Simulation summary

LDA predicts that Sc2YInO6 (R3) has an atomic volume of 12.1 Å^3/atom.